When L10 FePt (at 12 GPa) is calculated with DFT (r2SCAN), the calculated VBM–CBM gap is 0.0 eV.

When trigonal Hf2TiS6 (space group P-3m1, trigonal) is calculated with vdW-DF3-opt1, the calculated VBM–CBM gap is 0.3 eV.

When InAlN2 (space group Pmn21) (+1.6% uniaxial strain along [010], other dimensions held) is calculated with DFT (r2SCAN), the calculated VBM–CBM gap is 1.4 eV. As measured, Al0.5In0.5N (alloy, wurtzite, P63mc) has an optical gap of 2.56 eV (film, sputtered on sapphire, degenerate n-type 10^20-10^21 cm-3, Burstein-Moss shifted).

When orthorhombic Hg3ZnTe4 (space group Amm2, orthorhombic) (at 4 GPa) is calculated with DFT-PBEsol, the calculated VBM–CBM gap is 0.0 eV.

When orthorhombic HfNi4Ga (space group Cmmm, orthorhombic) is calculated with DFT-PBEsol, the calculated VBM–CBM gap is 0.0 eV.

We ran DFT (r2SCAN) on triclinic MgZnSeS (space group P1, triclinic) (-1.2% biaxial strain in the (001) plane) and found that its calculated VBM–CBM gap is 2.5 eV.

We ran HSE03+SOC on tetragonal Hf2Mn (space group I4/mmm, tetragonal) and found that its calculated VBM–CBM gap is 0.0 eV.

When rhombohedral B2PSb (space group R3m, rhombohedral) (+3% biaxial strain in the (0001) plane) is calculated with hybrid DFT (HSE06), the calculated VBM–CBM gap is 1.2 eV.